Q: What does DFT (LDA) give for a Pb(In) center (next to 3 As and 1 Sb) in In2Al6AsSb7 (space group P3m1) (1 in 6)?
A: The theoretical widest gap near the Fermi level is 0.311 eV and the theoretical gap between filled and empty levels is 0.000 eV.

Task: estimate the DFT-HSE06 result for Cd substituting for Li (8-fold site) in Li9NS3 (space group Pm-3m) (1 in 36).
Answer: theoretical widest gap near the Fermi level 2.344 eV, theoretical gap between filled and empty levels 0.922 eV, net spin moment of the cell 1 μB and largest spin moment on one atom 0.179 μB

Task: estimate the DFT-HSE06 result for Ba2Bi2O7 (space group Imma).
Answer: theoretical widest gap near the Fermi level 1.557 eV and theoretical gap between filled and empty levels 1.557 eV

Q: What does r2SCAN+rVV10 give for Ca2LaNbO6 (space group Pc)?
A: The theoretical widest gap near the Fermi level is 3.980 eV and the theoretical gap between filled and empty levels is 3.980 eV.

Task: estimate the r2SCAN0 result for a neutral V(O) center (site 8 of 10) in Li6CuB4O10 (space group P1) (42-atom cell) (remark: doubtful).
Answer: theoretical widest gap near the Fermi level 4.911 eV

Q: What does DFT-r2SCAN give for chalcopyrite MgSnSb2?
A: The theoretical widest gap near the Fermi level is 0.758 eV and the theoretical gap between filled and empty levels is 0.758 eV.

Q: What does DFT-r2SCAN give for a neutral V(In) center (site 3 of 4) in ScIn4GaN6 (space group Cm) (36-atom cell) (remark: doubtful: the cell's symmetry or starting geometry may have kept it from a lower structure)?
A: The theoretical widest gap near the Fermi level is 0.236 eV and the theoretical gap between filled and empty levels is 0.236 eV.

Task: estimate the M06 result for CuSi2P3 (space group Cc).
Answer: theoretical widest gap near the Fermi level 1.830 eV and theoretical gap between filled and empty levels 1.830 eV

Task: estimate the DFT-HSE06 result for Rb2ThAg2Se4 (space group C2/m).
Answer: theoretical widest gap near the Fermi level 1.969 eV and theoretical gap between filled and empty levels 1.969 eV

Q: What does DFT-HSE06 give for a neutral V(O) center (site 1 of 5) in Ba4Hf3TiO12 (space group Amm2) (40-atom cell)?
A: The theoretical widest gap near the Fermi level is 2.521 eV, the theoretical gap between filled and empty levels is 0.000 eV and the largest spin moment on one atom is 0.000 μB.

Task: estimate the DFT-HSE06 result for a neutral Cu interstitial in CdHgZn2Te4 (space group Amm2) (32-atom cell).
Answer: theoretical widest gap near the Fermi level 1.033 eV and theoretical gap between filled and empty levels 0.000 eV

Q: What does DFT-r2SCAN give for a neutral V(O) center (site 3 of 3) in CaMoSiO5 (space group C2/c) (32-atom cell)?
A: The theoretical widest gap near the Fermi level is 0.308 eV and the theoretical gap between filled and empty levels is 0.056 eV.

Q: What does optB86b-vdW give for Cd2ZnS2Se (space group R3)?
A: The theoretical widest gap near the Fermi level is 0.833 eV and the theoretical gap between filled and empty levels is 0.833 eV.

Task: estimate the SOGGA result for Sc substituting for Zr in MgZrRhIn (space group F-43m) (1 in 16).
Answer: theoretical widest gap near the Fermi level 0.428 eV and theoretical gap between filled and empty levels 0.000 eV

Task: estimate the SOGGA result for a neutral V(Sr) center in strontium thioaluminate (space group Cccm) (28-atom cell).
Answer: theoretical widest gap near the Fermi level 3.425 eV and theoretical gap between filled and empty levels 0.025 eV

Task: estimate the OFR2 result for a neutral Sr(i) center in BaSr2Hf3O9 (space group P4/mmm) (30-atom cell).
Answer: theoretical widest gap near the Fermi level 2.873 eV and theoretical gap between filled and empty levels 0.000 eV

Q: What does mTASK give for PtPbBi6I12 (space group R-3)?
A: The theoretical widest gap near the Fermi level is 2.002 eV and the theoretical gap between filled and empty levels is 2.002 eV.

Q: What does DFT (LDA) give for a Pd(Sb) center (site 2 of 2) in GST124 (space group R3m) (1 in 8)?
A: The theoretical widest gap near the Fermi level is 0.222 eV and the theoretical gap between filled and empty levels is 0.000 eV.

Task: estimate the HSEsol result for TlInTiF6 (space group Cm).
Answer: theoretical widest gap near the Fermi level 3.585 eV and theoretical gap between filled and empty levels 3.585 eV

Task: estimate the B3LYP result for a neutral Mn(Ca) center in CaMn2NAs (space group Cmcm) (30-atom cell).
Answer: theoretical widest gap near the Fermi level 1.760 eV, theoretical gap between filled and empty levels 1.760 eV, net spin moment of the cell 5 μB and largest spin moment on one atom 4.170 μB

Q: What does DFT-r2SCAN give for a Nb(La) center in delafossite LaCuO2 (space group R-3m) (1 in 8) (remark: doubtful: the moment doesn't fit the electron count, so bands are partly filled on this k-mesh)?
A: The theoretical widest gap near the Fermi level is 1.469 eV and the theoretical gap between filled and empty levels is 0.000 eV.

Task: estimate the DFT-HSE06 result for beta-yttrium disilicate (space group C2/m).
Answer: theoretical widest gap near the Fermi level 6.606 eV and theoretical gap between filled and empty levels 6.606 eV

Task: estimate the DFT-r2SCAN result for Ga5BAs6 (space group Cm).
Answer: theoretical widest gap near the Fermi level 0.520 eV and theoretical gap between filled and empty levels 0.520 eV

Task: estimate the DFT-r2SCAN result for a Pr(Ce) center in cubic ceria (1 in 16).
Answer: theoretical widest gap near the Fermi level 1.218 eV and theoretical gap between filled and empty levels 0.000 eV
Measurements on undoped CeO2 (cubic, Fm-3m) find a band gap of 3.2 eV.